Calculated properties

With r²SCAN, we obtain for an O atom (bonded to 4 In; 2.86 Å from the defect) at interstitial H (charge -1; as H on metal; nearest metals Ga at 1.9 Å, In at 2.0 Å, Zn at 2.5 Å, In at 3.0 Å and In at 3.1 Å) in amorphous multicomponent oxide with In, Ga and Zn cations in a mole ratio of 2:1:1 (remark: not checked against measurements; a learned potential made the glass; usually not the lowest form at this charge; without the cell's charged background, about 0.2 eV higher per unit of positive charge; with the core hole its sign may differ) an initial-state O 1s binding-energy shift (relative to its element's mean in the defect-free film) of 0.17 eV and an initial-state O 1s binding-energy shift (relative to the same atom without the defect) of -0.12 eV.

In the lab, Cu (Fm-3m) shows a mean surface energy of 1.73 J/m² (at high temperature, zero creep). Calculations on a (132)-oriented surface of Cu (space group Fm-3m, #225) (stepped surface with (111) terraces, unreconstructed) with RPBE on rescaled PBEsol geometries (remark: not checked against measurements) yield a surface energy of 1.31 J/m².

With HSE06-D3(BJ)//r2SCAN+rVV10, we obtain for HfCl4 adsorbed on a full inhibitor layer of butylphosphonic acid (bound by BuPO3H2 + OH* → PC4H10O3* + H2O; 3.3 per nm²), less one molecule per cell, on non-crystalline HfO2 with 6.7 surface OH groups per square nanometer (1.19 nm² periodic slab model) (remark: not checked against measurements; includes a rearrangement of the surface; one patch of a glass that a learned potential made) a molecular adsorption energy (negative if bound) of -1.96 eV.

With ωB97M(2) with measured sublimation enthalpies, we obtain for the reaction MoO2Br2(g) + 3 SiH4(g) → Mo(s) + SiBr2(g) + 2 SiO(g) + 6 H2(g) (remark: the same calculation in ωB97M-V missed its lab check) a reaction enthalpy at 298 K of 2.41 eV.

With CCSD(T) with measured sublimation enthalpies and rev-vdW-DF2's formation energy of the solid, we obtain for the reaction Pt(PF3)4(g) + SiH3CH3(g) → PtSi(s) + 4 PF3(g) + H2(g) + CH4(g) a reaction enthalpy at 298 K of -0.09 eV.

With r2SCAN+rVV10, we obtain for SiHCl3 on Si0.5Ge0.5(100)-(2×1):H, one H on every dimer atom (coverage 0.82 × 10¹⁴ cm⁻², molecular state) (remark: one random arrangement of the alloy) a net Bader charge on the adsorbate of -0.02 e and a vacuum level shift on adsorption of 0.18 eV.

With scalar-relativistic LDA, we obtain for an isolated pair of neutral Rh and Cs atoms (lowest electronic state found, relative to the separate atoms) (remark: not checked against measurements) an interaction energy (0.35 Å apart) of 9097.7 eV, an interaction energy (0.4 Å apart) of 6299.4 eV, an interaction energy (0.45 Å apart) of 4554.4 eV, an interaction energy (0.5 Å apart) of 3375.1 eV, an interaction energy (0.6 Å apart) of 1908.3 eV and an interaction energy (0.7 Å apart) of 1101.7 eV.

With r²SCAN, we obtain for Si-site In impurity at the basal 30° Shockley partial dislocation with C core in C1 Si1 (space group P63mc, #186) (4H polytype, Burgers vector 1/3⟨1-100⟩, line along ⟨11-20⟩, glide plane (0001), core structure: glide set, with its core atoms paired along the line, one defect per 12.3 Å of line) a distance from In to its nearest atom (in the bulk, charge -1) of 2.12 Å and a Löwdin charge of In (in the bulk, charge -1) of 0.66 e.